Calculated properties

Cd2Zn3S4Te in R3m (on the lattice of Mg2Zn3S4Te) was studied in HSE06 hybrid DFT, where its optical absorption threshold at 10 per micron equals 3.507 eV, its R(589 nm) equals 19.03 %, its real part of the complex refractive index at 589 nm equals 2.547, its extinction coefficient at 589 nm equals 0.036, its real part of the complex refractive index at 193 nm equals 2.740 and its extinction coefficient at 193 nm equals 1.844.
Within r2SCAN meta-GGA, Hf1 Mg1 N4 Sc2 in P2/m, no. 10 is found to have an optical absorption threshold at 10 per micron of 1.789 eV, a R(589 nm) of 30.05 %, a real part of the complex refractive index at 589 nm of 3.253, a real part of the complex refractive index at 193 nm of 2.781 and an extinction coefficient at 193 nm of 1.500.
Within HSE06 hybrid DFT, Cd1 K1 O2 Rb1 in I4mm, no. 107 is found to have an optical absorption threshold at 10 per micron of 4.211 eV, a R(589 nm) of 7.875 %, a real part of the complex refractive index at 589 nm of 1.780, an extinction coefficient at 589 nm of 0.000, a real part of the complex refractive index at 193 nm of 1.806 and an extinction coefficient at 193 nm of 1.064.
O8 Si3 Sr2 in C2/m, no. 12 was studied in HSE06 hybrid DFT, where its optical absorption threshold at 10 per micron equals 7.322 eV, its R(589 nm) equals 7.148 %, its real part of the complex refractive index at 589 nm equals 1.730, its extinction coefficient at 589 nm equals 0.000, its real part of the complex refractive index at 193 nm equals 1.961 and its extinction coefficient at 193 nm equals 0.051.
Within r2SCAN0, Cu2InAlSe4 in C2 is found to have an optical absorption threshold at 10 per micron of 3.443 eV, a R(589 nm) of 20.96 %, a real part of the complex refractive index at 589 nm of 2.689, an extinction coefficient at 589 nm of 0.000, a real part of the complex refractive index at 193 nm of 2.804 and an extinction coefficient at 193 nm of 1.314.
Within HSE06 hybrid DFT, Ag2HgSnS2Se2 in Cm is found to have an optical absorption threshold at 10 per micron of 2.021 eV, a R(589 nm) of 26.52 %, a real part of the complex refractive index at 589 nm of 3.019, a real part of the complex refractive index at 193 nm of 2.258 and an extinction coefficient at 193 nm of 1.382.
Be1 Cd2 Te3 in Cmc21, no. 36 (in the BeHg2Te3 lattice) was studied in DFT (PBEsol), where its optical absorption threshold at 10 per micron equals 2.505 eV, its R(589 nm) equals 31.11 %, its real part of the complex refractive index at 589 nm equals 3.508, its extinction coefficient at 589 nm equals 0.213, its real part of the complex refractive index at 193 nm equals 1.228 and its extinction coefficient at 193 nm equals 2.295.
Within rev-vdW-DF2, CuC2N3 in Cmcm (+1.2% shear strain between [001] and [100]) is found to have an optical absorption threshold at 10 per micron of 2.616 eV, a R(589 nm) of 19.25 %, a real part of the complex refractive index at 589 nm of 2.563, an extinction coefficient at 589 nm of 0.000, a real part of the complex refractive index at 193 nm of 1.503 and an extinction coefficient at 193 nm of 1.272.
titanite-type CaGe2O5 in C2/c, no. 15 (pressure: 16 GPa) was studied in DFT (PBEsol), where its optical absorption threshold at 10 per micron equals 5.000 eV, its R(589 nm) equals 11.50 %, its real part of the complex refractive index at 589 nm equals 2.026, its extinction coefficient at 589 nm equals 0.000, its real part of the complex refractive index at 193 nm equals 2.374 and its extinction coefficient at 193 nm equals 0.475.
Within HSE06 hybrid DFT, cubic antiperovskite Ca3GeO in Pm-3m (at 1 GPa) is found to have an optical absorption threshold at 10 per micron of 1.429 eV, a R(589 nm) of 32.39 %, a real part of the complex refractive index at 589 nm of 3.262, an extinction coefficient at 589 nm of 1.065, a real part of the complex refractive index at 193 nm of 0.920 and an extinction coefficient at 193 nm of 1.529.
Within HSE06 hybrid DFT, Ge1 O4 Pb2 in I4/mmm, no. 139 is found to have an optical absorption threshold at 10 per micron of 3.545 eV, a R(589 nm) of 18.77 %, a real part of the complex refractive index at 589 nm of 2.529, an extinction coefficient at 589 nm of 0.000, a real part of the complex refractive index at 193 nm of 2.738 and an extinction coefficient at 193 nm of 1.169.
BaNiCl6 in R-3m (at 4 GPa) was studied in M06-SX, where its optical absorption threshold at 10 per micron equals 1.974 eV, its R(589 nm) equals 35.73 %, its real part of the complex refractive index at 589 nm equals 3.686, its extinction coefficient at 589 nm equals 0.991, its real part of the complex refractive index at 193 nm equals 1.290 and its extinction coefficient at 193 nm equals 0.309.
Within HSE06 hybrid DFT, ScAl6GaN8 in P3m1 (+1.2% uniaxial strain along [0001]) is found to have an optical absorption threshold at 10 per micron of 5.035 eV, a R(589 nm) of 12.94 %, a real part of the complex refractive index at 589 nm of 2.123, an extinction coefficient at 589 nm of 0.000, a real part of the complex refractive index at 193 nm of 2.604 and an extinction coefficient at 193 nm of 0.528.
In the lab, unstrained SeO2 (P42/mbc) shows a refractive index of 1.76 (at 589 nm). downeyite (SeO2) (-2.4% uniaxial strain parallel to [100]) was studied in HSE06+D3(BJ), where its optical absorption threshold at 10 per micron equals 5.429 eV, its R(589 nm) equals 11.43 %, its real part of the complex refractive index at 589 nm equals 2.022, its extinction coefficient at 589 nm equals 0.000, its real part of the complex refractive index at 193 nm equals 2.770 and its extinction coefficient at 193 nm equals 1.170.
Ga6 In1 P4 Sb3 in Cm, no. 8 (+1.5% uniaxial strain parallel to [010]) was studied in WC, where its optical absorption threshold at 10 per micron equals 1.603 eV, its R(589 nm) equals 43.41 %, its real part of the complex refractive index at 589 nm equals 4.437, its extinction coefficient at 589 nm equals 1.341, its real part of the complex refractive index at 193 nm equals 0.867 and its extinction coefficient at 193 nm equals 2.430.
Ag2 Be1 Ge1 S1 Te3 in P1, no. 1 (in the BeAg2SnTe3S lattice) was studied in DFT (PBEsol), where its optical absorption threshold at 10 per micron equals 1.058 eV, its R(589 nm) equals 28.27 %, its real part of the complex refractive index at 589 nm equals 2.951, its extinction coefficient at 589 nm equals 0.920, its real part of the complex refractive index at 193 nm equals 1.598 and its extinction coefficient at 193 nm equals 1.968.
Within evGW@r2SCAN, Ge1 O14 Sc4 Si3 in R-3m, no. 166 is found to have an optical absorption threshold at 10 per micron of 8.088 eV, a R(589 nm) of 8.913 %, a real part of the complex refractive index at 589 nm of 1.851, an extinction coefficient at 589 nm of 0.000, a real part of the complex refractive index at 193 nm of 2.080 and an extinction coefficient at 193 nm of 0.000.
Within DFT (PBEsol), HfZrMo4O16 in C2 (-0.5% biaxial strain in the (001) plane) is found to have an optical absorption threshold at 10 per micron of 3.337 eV, a R(589 nm) of 19.82 %, a real part of the complex refractive index at 589 nm of 2.604, an extinction coefficient at 589 nm of 0.000, a real part of the complex refractive index at 193 nm of 2.153 and an extinction coefficient at 193 nm of 1.219.
Ag1 As1 Ba1 O4 in P-42c, no. 112 was studied in DFT (PBEsol), where its optical absorption threshold at 10 per micron equals 4.250 eV, its R(589 nm) equals 10.36 %, its real part of the complex refractive index at 589 nm equals 1.949, its extinction coefficient at 589 nm equals 0.034, its real part of the complex refractive index at 193 nm equals 2.009 and its extinction coefficient at 193 nm equals 0.702.
When unstrained Cs1 I3 Pb1 (phase not stated) is measured, the refractive index is 2.46 (at 435 nm). Cs1 I3 Pb1 in Cmcm, no. 63 (biaxial ε∥ = +0.8%, (001) plane) was studied in B3LYP, where its optical absorption threshold at 10 per micron equals 3.732 eV, its R(589 nm) equals 14.07 %, its real part of the complex refractive index at 589 nm equals 2.201, its extinction coefficient at 589 nm equals 0.000, its real part of the complex refractive index at 193 nm equals 1.069 and its extinction coefficient at 193 nm equals 1.000.
Within rev-vdW-DF2, SO3 in P21/c (+2.25% shear strain between [001] and [010]) is found to have an optical absorption threshold at 10 per micron of 6.039 eV, a R(589 nm) of 7.927 %, a real part of the complex refractive index at 589 nm of 1.784, an extinction coefficient at 589 nm of 0.000, a real part of the complex refractive index at 193 nm of 2.452 and an extinction coefficient at 193 nm of 0.266.
Ba2 O5 Sc2 in Pbam, no. 55 (pressure: 6 GPa) was studied in HSE06 hybrid DFT, where its optical absorption threshold at 10 per micron equals 6.029 eV, its R(589 nm) equals 10.63 %, its real part of the complex refractive index at 589 nm equals 1.967, its extinction coefficient at 589 nm equals 0.000, its real part of the complex refractive index at 193 nm equals 2.564 and its extinction coefficient at 193 nm equals 0.264.
In the lab, Nb2O5 (B, C2/c) shows a refractive index of 2.64 (at 632.8 nm). Within HSE06 hybrid DFT, Nb2O5 in Pnma is found to have an optical absorption threshold at 10 per micron of 5.301 eV, a R(589 nm) of 12.74 %, a real part of the complex refractive index at 589 nm of 2.110, an extinction coefficient at 589 nm of 0.000, a real part of the complex refractive index at 193 nm of 2.689 and an extinction coefficient at 193 nm of 1.127.
Within evGW0@r2SCAN, Ag2 Hg1 S4 Si1 in Pmn21, no. 31 is found to have an optical absorption threshold at 10 per micron of 3.065 eV, a R(589 nm) of 21.49 %, a real part of the complex refractive index at 589 nm of 2.727, an extinction coefficient at 589 nm of 0.060, a real part of the complex refractive index at 193 nm of 2.407 and an extinction coefficient at 193 nm of 1.450.
Au2 Na2 P1 Rb2 Sb1 in Pm, no. 6 was studied in r2SCAN meta-GGA, where its optical absorption threshold at 10 per micron equals 1.696 eV, its R(589 nm) equals 33.31 %, its real part of the complex refractive index at 589 nm equals 3.491, its extinction coefficient at 589 nm equals 0.876, its real part of the complex refractive index at 193 nm equals 1.109 and its extinction coefficient at 193 nm equals 1.308.
Cu3 La3 Sb4 in I-43d, no. 220 (biaxial ε∥ = +0.75%, (110) plane) was studied in HSE06 hybrid DFT, where its optical absorption threshold at 10 per micron equals 1.396 eV, its R(589 nm) equals 52.20 %, its real part of the complex refractive index at 589 nm equals 4.460, its extinction coefficient at 589 nm equals 2.740, its real part of the complex refractive index at 193 nm equals 1.197 and its extinction coefficient at 193 nm equals 2.204.
Al1 C4 Cs2 Ga1 O12 in P-1, no. 2 was studied in mBJ, where its optical absorption threshold at 10 per micron equals 7.350 eV, its R(589 nm) equals 4.714 %, its real part of the complex refractive index at 589 nm equals 1.555, its extinction coefficient at 589 nm equals 0.000, its real part of the complex refractive index at 193 nm equals 1.744 and its extinction coefficient at 193 nm equals 0.001.
wolframite InTaO4 in P2/c, no. 13 (biaxial ε∥ = +2%, (010) plane) was studied in r2SCAN meta-GGA, where its optical absorption threshold at 10 per micron equals 4.547 eV, its R(589 nm) equals 14.14 %, its real part of the complex refractive index at 589 nm equals 2.205, its extinction coefficient at 589 nm equals 0.000 and its real part of the complex refractive index at 193 nm equals 2.128.
Within HSE12, chalcopyrite MgGeP2 (under biaxial strain of +3% in the (001) plane, other dimensions fixed) is found to have an optical absorption threshold at 10 per micron of 2.899 eV, a R(589 nm) of 27.33 %, a real part of the complex refractive index at 589 nm of 3.191, an extinction coefficient at 589 nm of 0.000, a real part of the complex refractive index at 193 nm of 1.977 and an extinction coefficient at 193 nm of 2.533.
Within TASK, SrCaTe4 in P4/nbm is found to have an optical absorption threshold at 10 per micron of 2.260 eV, a R(589 nm) of 29.91 %, a real part of the complex refractive index at 589 nm of 3.407, an extinction coefficient at 589 nm of 0.146, a real part of the complex refractive index at 193 nm of 2.085 and an extinction coefficient at 193 nm of 1.633.
KRuF6 in R-3 was studied in r2SCAN meta-GGA, where its optical absorption threshold at 10 per micron equals 3.679 eV, its R(589 nm) equals 8.882 %, its real part of the complex refractive index at 589 nm equals 1.849, its extinction coefficient at 589 nm equals 0.000, its real part of the complex refractive index at 193 nm equals 2.242 and its extinction coefficient at 193 nm equals 0.343.
Co1 P1 S1 in P21/c, no. 14 was studied in r2SCAN meta-GGA, where its optical absorption threshold at 10 per micron equals 1.595 eV, its R(589 nm) equals 46.58 %, its real part of the complex refractive index at 589 nm equals 4.769, its extinction coefficient at 589 nm equals 1.559, its real part of the complex refractive index at 193 nm equals 1.812 and its extinction coefficient at 193 nm equals 2.309.